Calculated properties

Au2P3 in C2/m
functional: r²SCAN
formation energy per atom: -0.17 eV per atom
lab value: formation enthalpy -23.3 kcal/mol (298 K)